Computed values

At the r2SCAN meta-GGA level, the recoil ejection of SiBr from the surface of hydrogen-terminated silicon (100)-(2×1) with singly capped dimer atoms and 6.8 × 10¹⁴ cm⁻² of bromine in place of hydrogen (1.18 nm² cell, 0 K, initial velocity along the outward normal given to the whole SiBr unit, which is anchored by 3 Si-Si bonds and whose Si sits 2.10 Å below the top atom) shows a mean length of its Si-Si bonds to the surface before the kick of 2.37 Å, a Si–Br distance inside the group before the recoil kick of 2.22 Å and an initial net Bader charge of the group of -0.06 e.